Simulation summary

Task: estimate the r2SCAN+rVV10 result for UCl3·7H2O (P-1).
Answer: magnetisation 0.13 T

Q: What does r2SCAN+rVV10 give for C24H22CuN4O8 (P-1)?
A: The distance to the next valence band of its spin is 0.37 eV and the distance to the valence top of the other spin is 0.38 eV.

Q: What does r²SCAN give for monoclinic Na2Pr4O2Cl9 (#11)?
A: The elastic constant (C44) is 13.4 GPa, the elastic constant (C55) is 13.2 GPa, the elastic constant (C66) is 17.7 GPa, the elastic constant (C15) is 1.5 GPa, the elastic constant (C25) is -0.1 GPa and the elastic constant (C35) is -4.6 GPa.

Q: What does r²SCAN give for BiCoSe2 (R-3m)?
A: The colour CIELAB (L*) is 77, the colour CIELAB (a*) is -4, the colour CIELAB (b*) is 0.00 and the colour CIELAB (C*) is 4.

Task: estimate the r²SCAN result for tetragonal SrSnS2F (#129).
Answer: colour CIELAB (L*) 51, colour CIELAB (a*) 15, colour CIELAB (b*) -4 and colour CIELAB (C*) 15

Task: estimate the r²SCAN result for VZnAl2 (I-4m2).
Answer: colour CIELAB (L*) 75, colour CIELAB (a*) -1, colour CIELAB (b*) 1 and colour CIELAB (C*) 2

Q: What does r²SCAN give for orthorhombic NiSi2 (#64)?
A: The formation energy is -0.28 eV per atom.
In the lab, NiSi2 (Fm-3m) shows a formation enthalpy of -94.2 kJ/mol (298 K).

Q: What does r²SCAN give for trigonal Ca2Rh12Si7 (#147)?
A: The computed band gap is 0.00 eV.

Task: estimate the r²SCAN result for Pd3S2 (C2/c).
Answer: field gradient Vzz (S) -3.96 ×10²¹ V/m², field gradient's asymmetry (S) 0.62, quadrupole coupling size (S) 6.64 MHz and highest NQR line (S) 3.53 MHz

Task: estimate the r2SCAN+rVV10 result for Rb3Ag2CdCl9 (P-3m1).
Answer: plasma frequency 1.70 eV, rms Fermi velocity 3.62 ×10⁵ m/s, resistivity times mean free path 67.2 ×10⁻¹⁶ Ω m², lowest plasma frequency 1.44 eV, highest plasma frequency 1.81 eV and resistivity times mean free path along best axis 60.1 ×10⁻¹⁶ Ω m²

Task: estimate the r2SCAN+rVV10 result for rhombohedral SrMo6Te8 (#148).
Answer: field gradient Vzz (Sr) -4.48 ×10²¹ V/m², field gradient's asymmetry (Sr) 0.00, quadrupole coupling size (Sr) 33.1 MHz, highest NQR line (Sr) 5.51 MHz, field gradient Vzz (Mo) -3.50 ×10²¹ V/m² and field gradient's asymmetry (Mo) 0.39

Task: estimate the r²SCAN result for monoclinic CaCF (#12).
Answer: mean Bader charge (Ca) 1.63 e, mean Bader charge (C) -0.78 e and mean Bader charge (F) -0.85 e

Task: estimate the r²SCAN result for HfZrAuIn (P4mm).
Answer: nearest neighbours (Hf–Au) 2.93 Å, nearest neighbours (Zr–Au) 3.00 Å and nearest neighbours (In–In) 3.12 Å

Task: estimate the r²SCAN result for ZrCo2B2 (P21/m).
Answer: field gradient Vzz (Zr) 3.53 ×10²¹ V/m², field gradient's asymmetry (Zr) 0.80, quadrupole coupling size (Zr) 15.0 MHz and highest NQR line (Zr) 4.11 MHz

Task: estimate the HSE06 result for orthorhombic DyTmAg2Te4 (#35) (remark: 4f levels left out).
Answer: computed least direct gap 1.43 eV, computed band gap with spin-orbit coupling 1.34 eV and computed least direct gap with spin-orbit coupling 1.36 eV

Q: What does GW (G₀W₀@r2SCAN) give for tetragonal MgZnSn2As4 (#82)?
A: The computed least direct gap is 1.04 eV, the quasiparticle weight at valence top is 0.74, the quasiparticle weight at conduction bottom is 0.76, the computed band gap with spin-orbit coupling is 0.95 eV and the computed least direct gap with spin-orbit coupling is 0.95 eV.

Task: estimate the r²SCAN result for hexagonal Mg6PtIn2 (#189).
Answer: bulk modulus 50 GPa

Task: estimate the r²SCAN result for Mo3Zn2N (P4132) (remark: metallic, and in good metals electrons carry most of the heat).
Answer: bulk over shear modulus 2.17, longitudinal sound speed 6.50 km/s, transverse sound speed 3.48 km/s, mean sound speed 3.88 km/s, Debye temperature 492 K and minimum lattice thermal conductivity 1.4 W/(m K)

Q: What does HSE06 give for NbHSeS (R3m)?
A: The computed least direct gap is 2.64 eV and the computed band gap with spin-orbit coupling is 2.05 eV.

Q: What does r²SCAN give for monoclinic MgGa2TeO6 (#15)?
A: The bulk over shear modulus is 2.11, the longitudinal sound speed is 5.73 km/s, the transverse sound speed is 3.09 km/s, the mean sound speed is 3.45 km/s, the Debye temperature is 449 K and the minimum lattice thermal conductivity is 1.3 W/(m K).

Q: What does r²SCAN give for cubic LiSbF4 (#198)?
A: The quadrupole coupling size (Sb) is 474 MHz and the highest NQR line (Sb) is 142 MHz.

Task: estimate the r²SCAN result for Sc3Ni8Sn (R3m).
Answer: shear modulus 63.8 GPa, Young's modulus 169 GPa, Poisson ratio 0.32, density 7.48 g/cm³, hydrostatic bulk modulus 159 GPa and universal anisotropy index 0.34

Task: estimate the r2SCAN+rVV10 result for orthorhombic FrAuPo (#51).
Answer: electron effective mass 0.28 electron masses

Task: estimate the r²SCAN result for monoclinic YAgSn2S4 (#10).
Answer: elastic constant (C46) 7.6 GPa